DFT results

formula; symmetry; method; result
Fe2PN3; Cmc21; r2SCAN meta-GGA; "ρ 4.92 g cm⁻³; decomposition energy (negative if stable) -30 meV per atom; cohesive energy (E_coh) 4.81 eV atom⁻¹"
ordered In0.5Ga0.5S; I4/mcm; r2SCAN+rVV10; "ρ 4.60 g cm⁻³; cohesive energy (E_coh) 3.68 eV atom⁻¹; D(EF) 0.024 per eV per atom"
ZrV2N3; Immm; r2SCAN meta-GGA; "ρ 6.35 g cm⁻³; decomposition energy (negative if stable) 86 meV per atom; cohesive energy (E_coh) 6.37 eV atom⁻¹; D(EF) 0.27 per eV per atom"
SmEr3S6; P21/m; r2SCAN meta-GGA; "ρ 6.12 g cm⁻³; decomposition energy (negative if stable) -10 meV per atom"